Simulation summary

formula & symmetry & system & method & remark & result \\
\hline
Pt$_{2}$ZnGe$_{2}$ & - & slab cut parallel to the (11$\bar{2}$0) plane, about 9 Å thick (on the ordered crystal's own axes), with Ag for the outermost Pt & HSE & - & calculated energy gap 0.0 eV \\
Cu7Al3 & C2/m & (100) surface, 6.4 Å film & GGA-PBEsol & doubtful & D(E) averaged from about 0.2 eV below to about 0.2 eV above E$_{F}$ 0.430 states/eV per atom \\
YGaAl$_{2}$ & P4/mmm & neutral Y$_{i}$ defect, 32-atom cell, from the pure elements & HSE & doubtful: it includes the strain energy of another functional's geometry & ΔE$_{f}$ 1.0 eV \\
SrBi$_{2}$O$_{6}$ & P$\bar{3}$1m & Mg$_{Bi}$ defect, 1 in 6 & r2SCAN+rVV10 & - & substitution energy E$_{sub}$ 1.3 eV \\
MgYAu$_{2}$ & P4/mmm & neutral V$_{Y}$ defect, 32-atom cell, from the pure elements & GGA-PBEsol & - & ΔE$_{f}$ 2.1 eV \\
In$_{2}$GaN$_{3}$ & Cc & neutral V$_{N}$ defect (site 2 of 3), 36-atom cell, from the pure elements & r²SCAN & - & ΔE$_{f}$ 2.2 eV \\
Ru$_{2}$CoAl$_{2}$ & I4/mmm & (001) face, 21.1 Å film & PBEsol+DMFT & - & largest lasting magnetic moment of any d shell in the paramagnetic regime 1.530 μ_B; largest instantaneous d-shell moment m$_{inst}$ 1.896 μ_B; QP mass enhancement 3.057 \\
Zr$_{2}$TiC & P$\bar{6}$m2 & B$_{C}$ defect, 1 in 8 & GGA-PBEsol & doubtful: the average over energy may be far from the value at the Fermi level itself, and can even change the other way & D(E) averaged from about 0.4 eV below to about 0.4 eV above E$_{F}$ 0.845 states/eV per atom \\